Simulation summary

In experiments on unstrained PtSn (B8_1, P63/mmc), the band gap is 0 eV (a metal, no gap). Calculations on NiAs-type PtSn (P63/mmc) (-0.8% biaxial strain in the (11-20) plane) with HSE06 yield a calculated band gap of 0.00 eV. With GGA-PBEsol, we obtain for Na2TiWN4 (I-4) a calculated band gap of 2.48 eV.